Computed values

Calculations on GaAl4As2N3 in C2 with r2SCAN yield an average As-site bond length (4 nearest neighbors) of 2.384 Å.
Calculations on CaSnAs$_{2}$O$_{8}$ in C2/m with HSE06 yield an average As-site bond length (4 nearest neighbors) of 1.684 Å.